[DFT (r2SCAN)] Rh5MnSe8 (space group I-4m2) (remark: doubtful): near-Fermi-level density of states (DOS, window half-width ≈ 0.4 eV) = 0.378 states/eV per atom, DOS spin polarization near EF = 17.98 %, max. atomic spin moment ms = 3.824 μ_B
[mBEEF] LaMg8(110) (space group I4/mmm), film thickness 13.6 Å: near-Fermi-level density of states (DOS, window half-width ≈ 0.2 eV) = 0.590 states/eV per atom
[hybrid DFT (HSE06)] Ni2SrGe (space group P6_3/mmc): near-Fermi-level density of states (DOS, window half-width ≈ 0.4 eV) = 0.427 states/eV per atom
[vdW-DF2] ordered Sn0.5Ge0.5 (space group R3m), point defect Va(Ge)^0 (site 1 of 4), supercell of 32 atoms, under tin-rich conditions (remark: doubtful: it includes the strain energy of another functional's geometry): ΔEf = 0.49 eV
[DFT (LDA)] Bi2ZnF12, point defect O(F) (site 2 of 6) in a sheet, doped with 8.33% oxygen: calculated largest energy gap near the Fermi level = 3.749 eV, calculated E_LUMO − E_HOMO = 0.098 eV
[DFT (LDA)] SnIn3(111) (space group Pm-3m), film thickness 13.6 Å (remark: doubtful: it includes the strain energy of another functional's geometry): surface formation energy = 0.55 J/m2
[DFT (PBEsol)] Ga2TaTi3N2 (space group P3m1), point defect Sn(Ti) (site 2 of 3), 1/12 substitution: substitution energy = 4.38 eV
[DFT (LDA)] AgAu2Y3Mg3 (space group P-62m): near-Fermi-level density of states (DOS, window half-width ≈ 0.4 eV) = 0.793 states/eV per atom